Au2 Ni1 Sn2 (space group P6̄m2) was studied in PBEsol+SOC, where its density of electronic states g(E) within roughly 0.2 eV on either side of the Fermi level equals 0.382 states/eV per atom.

Within DFT (PBEsol), NbIr (space group P4/mmm) (+1.6% biaxial strain in the (110) plane, other dimensions held) is found to have a density of electronic states g(E) within roughly 0.2 eV on either side of the Fermi level of 0.852 states/eV per atom, an average band velocity magnitude at E_F of 5.991 10⁵ m/s, a strain energy of 14.79 meV per atom and a mean in-plane stress σ_∥ (positive = tensile) of 9.157 GPa.

Zr3Sc2Zn (space group P4/mmm) was studied in DFT-LDA, where its density of electronic states g(E) within roughly 0.2 eV on either side of the Fermi level equals 1.060 states/eV per atom.

Rh1 Sr2 Zn1 (space group Amm2) was studied in HISS+SOC, where its density of electronic states g(E) within roughly 0.2 eV on either side of the Fermi level equals 0.478 states/eV per atom and its average band velocity magnitude at E_F equals 4.513 10⁵ m/s.

Au5 La1 (space group P6/mmm) was studied in r2SCAN meta-GGA, where its density of electronic states g(E) within roughly 0.2 eV on either side of the Fermi level equals 0.511 states/eV per atom, its intraband plasma frequency ω_p (isotropic average) equals 5.077 eV, its intraband plasma energy for polarisation parallel to the basal plane equals 3.730 eV, its bare c-axis plasma frequency ω_p,c equals 7.036 eV, its ρ_0λ averaged over transport directions equals 15.61 10⁻¹⁶ Ω m² and its ρ_0λ within the basal plane equals 25.70 10⁻¹⁶ Ω m².

Al3 Cu2 Ru1 (space group P4/mmm) was studied in AM05, where its density of electronic states g(E) within roughly 0.2 eV on either side of the Fermi level equals 0.197 states/eV per atom.

Within PBEsol+D3(BJ), La3 N2 S1 (space group P3̄m1) is found to have a density of electronic states g(E) within roughly 0.2 eV on either side of the Fermi level of 0.234 states/eV per atom.

A15 Ta₃Au (space group Pm3̄n) (+1% biaxial strain in (001), no Poisson relaxation) was studied in r2SCAN meta-GGA, where its density of electronic states g(E) within roughly 0.2 eV on either side of the Fermi level equals 1.383 states/eV per atom, its strain energy equals 5.512 meV per atom and its mean in-plane stress σ_∥ (positive = tensile) equals 4.994 GPa.

TiHfSb (space group I4mm) was studied in r2SCAN+SOC, where its density of electronic states g(E) within roughly 0.2 eV on either side of the Fermi level equals 0.972 states/eV per atom and its average band velocity magnitude at E_F equals 2.219 10⁵ m/s.

Al1 In1 N1 Sb1 (space group R3m) was studied in rev-vdW-DF2, where its density of electronic states g(E) within roughly 0.2 eV on either side of the Fermi level equals 0.408 states/eV per atom.

Within r2SCAN meta-GGA, ordered Ta₀.₅Nb₀.₅Mo (space group Fm3̄m) (remark: doubtful) is found to have a density of electronic states g(E) within roughly 0.2 eV on either side of the Fermi level of 0.617 states/eV per atom.

Within r2SCAN+rVV10, P1 Sc2 (space group P4/nmm) (keeping the Sc₂As lattice) is found to have a density of electronic states g(E) within roughly 0.2 eV on either side of the Fermi level of 0.768 states/eV per atom.